- Cs3AsBr6 [P21/c]: r2SCAN+rVV10 energy above the convex hull 70 meV atom⁻¹, cohesive energy 2.85 eV atom⁻¹, calculated density 3.95 g/cm^3